Relaxed structures from a DFT study of SiH3 adsorbed on Si-terminated tetragonal MoSi2(112) precovered with 9.7 CO per nm²

They can include metastable forms and reference structures, such as a clean host or a free molecule. Learned potentials proposed many of the starting structures, and made any amorphous part.

A slab (C12H3Mo24O12Si61), relaxed in rev-vdW-DF2 with the first 48 atoms held:
112
Lattice="12.8556 0 0 -3.222 9.6417 0 0 0 25" pbc="T T F"
Si 3.178 3.18 6
Si 9.606 3.18 6
Si -0.039 6.394 6
Si 6.389 6.394 6
Si 3.172 9.608 6
Si 9.6 9.608 6
Si 5.609 2.397 6.673
Si 12.036 2.397 6.673
Si 2.392 5.611 6.673
Si 8.82 5.611 6.673
Si -0.825 8.825 6.673
Si 5.603 8.825 6.673
Mo 1.581 1.583 7.321
Mo 8.009 1.583 7.321
Mo 4.793 4.797 7.321
Mo 11.22 4.797 7.321
Mo 1.576 8.011 7.321
Mo 8.004 8.011 7.321
Si 3.982 0.769 7.968
Si 10.41 0.769 7.968
Si 0.765 3.983 7.968
Si 7.193 3.983 7.968
Si 3.977 7.197 7.968
Si 10.404 7.197 7.968
Si 3.196 3.199 8.641
Si 9.624 3.199 8.641
Si -0.02 6.413 8.641
Si 6.407 6.413 8.641
Si 3.191 9.627 8.641
Si 9.619 9.627 8.641
Mo 5.597 2.385 9.289
Mo 12.024 2.385 9.289
Mo 2.38 5.599 9.289
Mo 8.808 5.599 9.289
Mo -0.836 8.813 9.289
Mo 5.591 8.813 9.289
Si 1.57 1.571 9.937
Si 7.997 1.571 9.937
Si 4.781 4.785 9.937
Si 11.209 4.785 9.937
Si 1.564 7.999 9.937
Si 7.992 7.999 9.937
Si 4 0.787 10.609
Si 10.428 0.787 10.609
Si 0.784 4.001 10.609
Si 7.212 4.001 10.609
Si 3.995 7.215 10.609
Si 10.423 7.215 10.609
Mo 12.832 0.009 11.29
Mo 3.179 3.184 11.342
Mo 9.61 3.167 11.293
Mo -0.054 6.391 11.294
Mo 6.408 6.407 11.303
Mo 3.172 9.607 11.325
Si 8.897 5.544 11.808
Si 2.361 5.587 11.84
Si 5.589 2.395 11.94
Si 12.036 2.412 11.912
Si -0.846 8.788 11.913
Si 5.556 8.828 11.901
Si 8 8.217 12.418
Si 8.028 1.573 12.649
Si 4.821 4.837 12.605
Si 1.556 1.571 12.686
Si 11.222 4.848 12.71
Si 1.492 7.976 12.712
Mo 10.311 7.232 13.242
Mo 10.45 0.837 13.349
Mo 7.219 4.04 13.32
Mo 4.017 0.792 13.35
Mo 0.81 3.963 13.369
Mo 4.046 7.218 13.402
Si 9.508 3.221 13.771
Si 7.826 6.404 13.802
Si 3.183 9.589 13.824
Si 12.79 0.046 13.852
Si 3.21 3.21 13.971
Si 0.028 6.447 14.01
Si 2.261 5.778 14.42
Si 6.234 8.252 14.372
Si 5.616 2.497 14.581
Si -1.072 9.108 14.589
Si 11.607 3.023 14.669
Si 5.544 5.778 14.94
C 1.127 3.158 15.144
C 10.065 6.48 15.078
C 4.176 0.583 15.338
C 6.848 1.22 15.329
C 7.551 4.029 15.308
C 3.626 7.829 15.267
C 10.329 0.636 15.368
C 4.336 3.549 15.391
C -0.31 7.567 15.608
O 4.714 4.723 15.986
C 6.345 7.228 16.079
O 1.336 2.718 16.22
O 9.935 6.058 16.159
O 7.564 1.081 16.273
C 2.149 5.578 16.26
C 1.466 0.118 16.4
O 3.453 8.035 16.408
O 4.315 0.458 16.493
O 10.374 0.543 16.528
O 7.733 4.028 16.456
O -0.255 7.313 16.776
Si 11.414 3.32 17.04
O 6.833 7.303 17.161
H -0.763 4.62 17.3
H 9.969 3.372 17.374
O 2.031 5.401 17.386
O -2.291 9.489 17.373
H 12.086 2.214 17.768

A slab (C12H3Mo24O12Si61), relaxed in rev-vdW-DF2 with the first 48 atoms held:
112
Lattice="12.8556 0 0 -3.222 9.6417 0 0 0 25" pbc="T T F"
Si 3.178 3.18 6
Si 9.606 3.18 6
Si -0.039 6.394 6
Si 6.389 6.394 6
Si 3.172 9.608 6
Si 9.6 9.608 6
Si 5.609 2.397 6.673
Si 12.036 2.397 6.673
Si 2.392 5.611 6.673
Si 8.82 5.611 6.673
Si -0.825 8.825 6.673
Si 5.603 8.825 6.673
Mo 1.581 1.583 7.321
Mo 8.009 1.583 7.321
Mo 4.793 4.797 7.321
Mo 11.22 4.797 7.321
Mo 1.576 8.011 7.321
Mo 8.004 8.011 7.321
Si 3.982 0.769 7.968
Si 10.41 0.769 7.968
Si 0.765 3.983 7.968
Si 7.193 3.983 7.968
Si 3.977 7.197 7.968
Si 10.404 7.197 7.968
Si 3.196 3.199 8.641
Si 9.624 3.199 8.641
Si -0.02 6.413 8.641
Si 6.407 6.413 8.641
Si 3.191 9.627 8.641
Si 9.619 9.627 8.641
Mo 5.597 2.385 9.289
Mo 12.024 2.385 9.289
Mo 2.38 5.599 9.289
Mo 8.808 5.599 9.289
Mo -0.836 8.813 9.289
Mo 5.591 8.813 9.289
Si 1.57 1.571 9.937
Si 7.997 1.571 9.937
Si 4.781 4.785 9.937
Si 11.209 4.785 9.937
Si 1.564 7.999 9.937
Si 7.992 7.999 9.937
Si 4 0.787 10.609
Si 10.428 0.787 10.609
Si 0.784 4.001 10.609
Si 7.212 4.001 10.609
Si 3.995 7.215 10.609
Si 10.423 7.215 10.609
Mo 9.585 9.611 11.235
Mo 3.224 3.182 11.318
Mo 9.632 3.178 11.28
Mo -0.026 6.424 11.251
Mo 6.378 6.378 11.284
Mo 3.179 9.616 11.306
Si 12.023 2.394 11.845
Si 5.618 2.443 11.902
Si 2.344 5.528 11.937
Si -0.811 8.814 11.942
Si 5.541 8.788 11.884
Si 8.89 5.606 11.971
Si 1.601 1.531 12.529
Si 8.023 1.573 12.585
Si 7.979 7.966 12.571
Si 1.514 8.083 12.576
Si -1.554 4.975 12.655
Si 4.744 4.798 12.847
Mo 0.731 3.846 13.161
Mo 7.393 3.964 13.228
Mo 10.372 0.83 13.327
Mo 4.09 0.854 13.282
Mo -2.424 7.387 13.279
Mo 3.811 7.274 13.492
Si 9.758 3.297 13.738
Si 9.436 9.63 13.705
Si 6.411 0.038 13.844
Si 2.951 3.16 13.939
Si 6.727 6.24 13.863
Si 1.486 5.946 14.318
C 0.838 1.515 14.354
C -1.355 4.085 14.447
Si 6.085 8.475 14.41
Si 5.679 2.643 14.456
Si -0.903 9.172 14.707
Si 12.012 2.274 14.835
C 4.366 3.912 14.841
Si -0.805 6.461 15.013
C 9.506 7.011 15.024
C 9.785 1.09 15.22
C 7.774 4.065 15.201
C 4.041 0.883 15.291
C 3.123 7.719 15.302
O 1.517 0.912 15.439
C 6.6 1.337 15.509
Si 5.04 6.258 15.469
O -1.31 4.941 15.57
O 4.458 4.758 15.949
O 8.982 6.897 16.056
C 1.728 5.414 16.168
O 9.472 1.274 16.331
C 5.846 7.788 16.331
C -0.638 7.889 16.257
O 2.673 8.035 16.346
O 7.942 4.129 16.353
O 4.08 0.984 16.458
O 6.925 1.069 16.611
Si -0.687 2.095 17.195
O 1.655 5.062 17.253
O -0.579 8.149 17.423
O 6.162 8.19 17.402
H 12.058 0.646 17.529
H 0.659 2.621 17.553
H 11.095 2.9 17.836

A slab (C12H3Mo24O12Si61), relaxed in rev-vdW-DF2 with the first 48 atoms held:
112
Lattice="12.8556 0 0 -3.222 9.6417 0 0 0 25" pbc="T T F"
Si 3.178 3.18 6
Si 9.606 3.18 6
Si -0.039 6.394 6
Si 6.389 6.394 6
Si 3.172 9.608 6
Si 9.6 9.608 6
Si 5.609 2.397 6.673
Si 12.036 2.397 6.673
Si 2.392 5.611 6.673
Si 8.82 5.611 6.673
Si -0.825 8.825 6.673
Si 5.603 8.825 6.673
Mo 1.581 1.583 7.321
Mo 8.009 1.583 7.321
Mo 4.793 4.797 7.321
Mo 11.22 4.797 7.321
Mo 1.576 8.011 7.321
Mo 8.004 8.011 7.321
Si 3.982 0.769 7.968
Si 10.41 0.769 7.968
Si 0.765 3.983 7.968
Si 7.193 3.983 7.968
Si 3.977 7.197 7.968
Si 10.404 7.197 7.968
Si 3.196 3.199 8.641
Si 9.624 3.199 8.641
Si -0.02 6.413 8.641
Si 6.407 6.413 8.641
Si 3.191 9.627 8.641
Si 9.619 9.627 8.641
Mo 5.597 2.385 9.289
Mo 12.024 2.385 9.289
Mo 2.38 5.599 9.289
Mo 8.808 5.599 9.289
Mo -0.836 8.813 9.289
Mo 5.591 8.813 9.289
Si 1.57 1.571 9.937
Si 7.997 1.571 9.937
Si 4.781 4.785 9.937
Si 11.209 4.785 9.937
Si 1.564 7.999 9.937
Si 7.992 7.999 9.937
Si 4 0.787 10.609
Si 10.428 0.787 10.609
Si 0.784 4.001 10.609
Si 7.212 4.001 10.609
Si 3.995 7.215 10.609
Si 10.423 7.215 10.609
Mo 3.202 3.18 11.34
Mo 9.604 3.181 11.282
Mo -0.017 6.417 11.291
Mo 6.402 6.412 11.321
Mo 3.158 9.617 11.282
Mo 9.62 9.611 11.266
Si -0.822 8.829 11.796
Si 5.613 2.444 11.855
Si 2.401 5.587 11.945
Si 12.002 2.369 11.96
Si 8.852 5.615 11.951
Si 5.576 8.794 11.974
Si 1.549 1.595 12.561
Si 8.002 1.579 12.623
Si 11.24 4.822 12.601
Si 1.57 8.036 12.617
Si 8.057 8.06 12.642
Si 4.779 4.809 12.829
Mo 10.363 0.85 13.248
Mo 0.737 3.963 13.171
Mo 7.327 3.969 13.212
Mo -2.369 7.244 13.181
Mo 4.018 0.84 13.324
Mo 3.839 7.264 13.397
Si 6.435 0.123 13.788
Si 9.685 3.351 13.814
Si -0.11 6.32 13.84
Si 6.771 6.334 13.838
Si -2.829 9.578 13.835
Si 2.911 3.22 13.958
Si 5.687 2.526 14.421
Si -0.611 8.691 14.363
Si 2.04 5.759 14.604
C 4.442 3.955 14.724
C 11.945 0.697 14.884
C 9.286 1.202 14.893
Si -0.439 2.533 14.943
C 9.713 6.83 14.991
Si 7.023 8.62 15.003
C 3.501 1.23 15.205
C 7.658 4.195 15.175
C 3.308 8.004 15.177
Si 5.102 6.35 15.394
C 10.901 3.619 15.463
O 4.632 4.779 15.846
O 8.777 1.375 15.942
O 8.228 9.437 15.9
O 9.307 6.707 16.071
C 6.071 1.908 16.178
O 2.834 8.327 16.222
C -0.792 8.396 16.194
O 3.199 1.397 16.338
O 7.784 4.302 16.332
O 10.672 4.289 16.424
C 5.893 7.72 16.476
C 0.188 2.252 16.829
Si 1.933 5.346 16.931
H 2.204 3.886 17.112
O 6.159 1.577 17.265
O -0.967 8.146 17.3
H 0.519 5.607 17.353
O 5.932 8.057 17.621
O 0.298 1.683 17.811
H 2.875 6.13 17.779

A slab (C12Mo24O12Si60), relaxed in rev-vdW-DF2 with the first 48 atoms held:
108
Lattice="12.8556 0 0 -3.222 9.6417 0 0 0 25" pbc="T T F"
Si 3.178 3.18 6
Si 9.606 3.18 6
Si -0.039 6.394 6
Si 6.389 6.394 6
Si 3.172 9.608 6
Si 9.6 9.608 6
Si 5.609 2.397 6.673
Si 12.036 2.397 6.673
Si 2.392 5.611 6.673
Si 8.82 5.611 6.673
Si -0.825 8.825 6.673
Si 5.603 8.825 6.673
Mo 1.581 1.583 7.321
Mo 8.009 1.583 7.321
Mo 4.793 4.797 7.321
Mo 11.22 4.797 7.321
Mo 1.576 8.011 7.321
Mo 8.004 8.011 7.321
Si 3.982 0.769 7.968
Si 10.41 0.769 7.968
Si 0.765 3.983 7.968
Si 7.193 3.983 7.968
Si 3.977 7.197 7.968
Si 10.404 7.197 7.968
Si 3.196 3.199 8.641
Si 9.624 3.199 8.641
Si -0.02 6.413 8.641
Si 6.407 6.413 8.641
Si 3.191 9.627 8.641
Si 9.619 9.627 8.641
Mo 5.597 2.385 9.289
Mo 12.024 2.385 9.289
Mo 2.38 5.599 9.289
Mo 8.808 5.599 9.289
Mo -0.836 8.813 9.289
Mo 5.591 8.813 9.289
Si 1.57 1.571 9.937
Si 7.997 1.571 9.937
Si 4.781 4.785 9.937
Si 11.209 4.785 9.937
Si 1.564 7.999 9.937
Si 7.992 7.999 9.937
Si 4 0.787 10.609
Si 10.428 0.787 10.609
Si 0.784 4.001 10.609
Si 7.212 4.001 10.609
Si 3.995 7.215 10.609
Si 10.423 7.215 10.609
Mo 3.183 3.193 11.338
Mo 9.615 3.169 11.258
Mo -0.022 6.419 11.32
Mo 6.373 6.383 11.281
Mo 3.177 9.606 11.308
Mo 9.602 9.621 11.275
Si 5.608 2.413 11.924
Si 2.381 5.595 11.867
Si 8.831 5.597 11.938
Si 5.594 8.809 11.893
Si 12.014 2.383 11.977
Si -0.859 8.807 11.951
Si 11.226 4.827 12.495
Si 1.549 1.628 12.621
Si 8.069 1.575 12.622
Si 8.034 7.992 12.622
Si 1.553 8.064 12.628
Si 4.824 4.801 12.668
Mo 7.309 3.956 13.205
Mo 10.408 7.219 13.233
Mo 10.42 0.787 13.271
Mo 4.023 0.855 13.346
Mo 0.762 4.021 13.277
Mo 3.935 7.27 13.488
Si 6.417 0.054 13.789
Si 12.77 0.113 13.787
Si 9.739 3.233 13.763
Si 6.744 6.267 13.84
Si 3.068 3.234 14.046
Si -0.02 6.567 13.99
Si 2.148 5.765 14.435
Si 6.141 8.528 14.481
Si 5.646 2.642 14.551
Si -1.128 9.268 14.579
Si 11.165 4.909 14.905
C 9.541 7.196 15.047
C 0.459 3.167 15.063
C 7.785 4.146 15.148
C 10.532 1.205 15.25
C 4.164 0.72 15.331
C 6.846 1.354 15.343
C 4.321 3.679 15.326
C 3.268 7.864 15.265
Si 5.146 6.209 15.504
C -0.344 7.799 15.593
O 0.373 2.727 16.139
O 4.59 4.745 16.14
O 9.057 7.259 16.107
O 7.56 1.16 16.274
O 7.991 4.262 16.291
C 1.926 5.486 16.267
O 2.853 8.149 16.33
O 10.626 1.401 16.389
C 5.921 7.767 16.362
O 4.279 0.685 16.493
C 1.516 0.403 16.553
O -0.339 7.438 16.732
O 1.698 5.232 17.36
O 6.199 8.166 17.445
O 1.044 0.023 17.518
